Simulation summary

tetragonal Ag2CuS4Sb in I-42m, No. 121; PBEsol; incompressibility 68 GPa
tetragonal Cd2PbPtSr in I4mm, No. 107; MACE-MPA-0 (machine-learned potential); incompressibility 41 GPa
triclinic Be2CdS4Te2Zn3 in P1, No. 1; PET-MAD-S 1.6+D3(BJ) (machine-learned potential); incompressibility 67 GPa
tetragonal PdRh2Ti in P4/mmm, No. 123; PET-OMAD-S (machine-learned potential); incompressibility 228 GPa
orthorhombic TiVW2 in Cmmm, No. 65; MACE-MPA-0 (machine-learned potential); incompressibility 222 GPa
trigonal GeS3Se3Sn2 in P3m1, No. 156; rVV10; incompressibility 36 GPa
tetragonal BSbSi2 in I-42d, No. 122; PBEsol; incompressibility 97 GPa
B4N2PAs in P3m1; PBEsol; incompressibility 203 GPa
rhombohedral Pt3SnSr2 in R-3m, No. 166; PET-OMat-S (machine-learned potential); incompressibility 95 GPa
cubic antiperovskite OSiSr3; BEEF-vdW; incompressibility 46 GPa
rhombohedral O6SbScZn2 in R3, No. 146; PBEsol; incompressibility 182 GPa
monoclinic Ca2N6SrZr3 in C2/m, No. 12; PET-OMat-S (machine-learned potential); incompressibility 159 GPa